DFT results

We ran GGA-PBEsol on tetragonal dimolybdenum nitride ((001) plane strained biaxially by +3.6%, remaining dimensions unchanged) and found that its mean nearest-neighbor separation is 2.076 angstrom, its distance from molybdenum to the closest atom in its first coordination shell is 2.076 angstrom and its longest center-to-vertex distance in the Mo coordination polyhedron is 2.186 angstrom.